DFT results

wurtzite AlN, Sb substitutional on N (Sb<sub>N</sub>), charge +2, spin 1, about Cs symmetry, nucleus: Al with 3 N at 1.83 to 1.86 Å and 1 Sb at 2.48 Å, 2.48 Å from the atom with the most spin, mean of 2 alike
functional: DD-PBE0 on HSE06 geometries
remark: the isotropic part lacks core polarization
isotropic ²⁷Al hyperfine coupling a: 1.10 MHz
axial ²⁷Al hyperfine coupling b (A∥ = a + 2b): 5.86 MHz